First-principles data

Pd (#225), S interstitial, in 1 bar H2S + 1 bar H2, provided no compound precipitates by DFT-r2SCAN (remark: not checked against measurements; run without spin, though r2SCAN would give the crystal moments) → common logarithm of the equilibrium S-to-host atom ratio in solid solution at 100 °C -7.2, common logarithm of the equilibrium S-to-host atom ratio in solid solution at 400 °C -5.3, common logarithm of the equilibrium S-to-host atom ratio in solid solution at 800 °C -4.3
CoAl (#221), S interstitial, in 1 bar H2S + 1 bar H2, provided no compound precipitates by PBEsol on rescaled r²SCAN geometries (remark: not checked against measurements; run without spin, though r2SCAN would give the crystal moments; the small cell strains the interstitial, raising its energy) → common logarithm of the equilibrium S-to-host atom ratio in solid solution at 100 °C -73.4, common logarithm of the equilibrium S-to-host atom ratio in solid solution at 400 °C -41.7, common logarithm of the equilibrium S-to-host atom ratio in solid solution at 800 °C -26.9
Cu (#225), S interstitial, p(S2) = 1 bar, compound formation neglected by DFT-r2SCAN (remark: not checked against measurements) → common logarithm of the equilibrium S-to-host atom ratio in solid solution at 100 °C -33.3, common logarithm of the equilibrium S-to-host atom ratio in solid solution at 400 °C -20.6, common logarithm of the equilibrium S-to-host atom ratio in solid solution at 800 °C -14.6
TiSi2 (Fddd), interstitial S, S takes a site of Si and pushes that atom out, under 1 bar of S2, if no compound forms by r²SCAN+rVV10 on rescaled r²SCAN geometries (remark: not checked against measurements) → common logarithm of the equilibrium S-to-host atom ratio in solid solution at 100 °C -25.2, common logarithm of the equilibrium S-to-host atom ratio in solid solution at 400 °C -16.1, common logarithm of the equilibrium S-to-host atom ratio in solid solution at 800 °C -11.8
NiAl (#221), S interstitial, in 1 bar H2S + 1 bar H2, provided no compound precipitates by r²SCAN+rVV10 on rescaled r²SCAN geometries (remark: not checked against measurements) → common logarithm of the equilibrium S-to-host atom ratio in solid solution at 100 °C -59.7, common logarithm of the equilibrium S-to-host atom ratio in solid solution at 400 °C -33.9, common logarithm of the equilibrium S-to-host atom ratio in solid solution at 800 °C -21.8
Ir (#225), S interstitial, p(S2) = 1 bar, compound formation neglected by PBEsol on rescaled r²SCAN geometries (remark: not checked against measurements; the small cell strains the interstitial, raising its energy) → common logarithm of the equilibrium S-to-host atom ratio in solid solution at 100 °C -63.0, common logarithm of the equilibrium S-to-host atom ratio in solid solution at 400 °C -37.3, common logarithm of the equilibrium S-to-host atom ratio in solid solution at 800 °C -25.4
W (Im-3m), interstitial S, under 1 bar of S2, if no compound forms by DFT-r2SCAN (remark: not checked against measurements) → common logarithm of the equilibrium S-to-host atom ratio in solid solution at 100 °C -79.6, common logarithm of the equilibrium S-to-host atom ratio in solid solution at 400 °C -46.3, common logarithm of the equilibrium S-to-host atom ratio in solid solution at 800 °C -30.8
TiN (#225), S interstitial, host N forced off its site and replaced there by S, exposed to 1 bar S2 gas, compound formation suppressed by PBEsol on rescaled r²SCAN geometries (remark: not checked against measurements; the small cell strains the interstitial, raising its energy) → common logarithm of the equilibrium S-to-host atom ratio in solid solution at 100 °C -92.2, common logarithm of the equilibrium S-to-host atom ratio in solid solution at 400 °C -53.1, common logarithm of the equilibrium S-to-host atom ratio in solid solution at 800 °C -34.9